First-principles data

Q: What does r²SCAN give for Ba2B4Se13 in No. 14?
A: The avg. Bader vol. (Ba) is 28.6 Å^3, the avg. Bader vol. (B) is 6.4 Å^3 and the avg. Bader vol. (Se) is 30.7 Å^3.

Task: estimate the r²SCAN result for dichromium carbide in No. 166.
Answer: avg. Bader vol. (Cr) 11.3 Å^3 and avg. Bader vol. (C) 10.3 Å^3

Q: What does r²SCAN give for Hf2CrNi9 in No. 123?
A: The avg. Bader vol. (Hf) is 11.8 Å^3, the avg. Bader vol. (Cr) is 10.0 Å^3 and the avg. Bader vol. (Ni) is 12.4 Å^3.

Q: What does r²SCAN give for Ca2Pd5Cu2Ge in No. 127?
A: The avg. Bader vol. (Ca) is 12.5 Å^3, the avg. Bader vol. (Pd) is 19.6 Å^3, the avg. Bader vol. (Cu) is 12.8 Å^3 and the avg. Bader vol. (Ge) is 17.2 Å^3.

Task: estimate the r²SCAN result for Rh2FeIn in P4/mmm.
Answer: avg. Bader vol. (Rh) 17.3 Å^3, avg. Bader vol. (Fe) 11.2 Å^3 and avg. Bader vol. (In) 13.8 Å^3

Q: What does r²SCAN give for YRh12B6 in No. 166?
A: The avg. Bader vol. (Y) is 16.2 Å^3, the avg. Bader vol. (Rh) is 14.7 Å^3 and the avg. Bader vol. (B) is 7.4 Å^3.

Q: What does r²SCAN give for Y2ZnGa9 in P4/mmm?
A: The avg. Bader vol. (Y) is 15.6 Å^3, the avg. Bader vol. (Zn) is 14.7 Å^3 and the avg. Bader vol. (Ga) is 19.6 Å^3.

Task: estimate the r²SCAN result for BaRhIn in No. 12.
Answer: avg. Bader vol. (Ba) 28.9 Å^3, avg. Bader vol. (Rh) 25.6 Å^3 and avg. Bader vol. (In) 30.9 Å^3